Computed values

| formula | space group | case | method | remark | result |
|---|---|---|---|---|---|
| monoclinic HfO₂ | P2₁/c | complex formed by hydrogen at an interstitial site and an yttrium substitutional on hafnium (Hᵢ–Y_Hf), charge -1, spin 1/2, about C1 symmetry, nucleus: O with 4 Hf at 2.12 to 2.29 Å, 2.13 Å from the atom with the most spin | hybrid DFT (HSE06) | this charge is never the stable one | ¹⁷O isotropic hyperfine coupling constant -2.65 MHz; A_dip(¹⁷O) (A∥ = A_iso + 2A_dip) -7.00 MHz; CQ(¹⁷O) -0.37 MHz; nuclear quadrupole coupling asymmetry η 0.81; Voronoi spin population of the atom 0.087 electrons; integrated p spin density inside the atomic PAW sphere 0.020 electrons |
| monoclinic ZrO₂ | P2₁/c | complex formed by a niobium substitutional on zirconium and a hafnium substitutional on zirconium (Nb_Zr–Hf_Zr), charge -1, spin 1, about C1 symmetry, nucleus: O with 3 Zr at 2.13 to 2.24 Å and 1 Nb at 2.21 Å, 2.21 Å from the atom with the most spin | r²SCAN on HSE06 geometries | in a test radical the isotropic part was over 25% off the all-electron value | ¹⁷O isotropic hyperfine coupling constant -2.01 MHz; A_dip(¹⁷O) (A∥ = A_iso + 2A_dip) -2.24 MHz |
| α-Al2O3 | R-3c | F on O's site next to F on O's site, charge +1, spin 1/2, about C2 symmetry, nucleus: O with 4 Al at 1.86 to 1.99 Å, 1.99 Å from the atom with the most spin | hybrid DFT (HSE06) | this charge is never the stable one | ¹⁷O isotropic hyperfine coupling constant -168 MHz; A_dip(¹⁷O) (A∥ = A_iso + 2A_dip) -13.1 MHz; CQ(¹⁷O) 2.11 MHz; nuclear quadrupole coupling asymmetry η 0.60; Voronoi spin population of the atom 0.100 electrons; s contribution to the site's PAW-sphere spin magnetisation 0.018 electrons |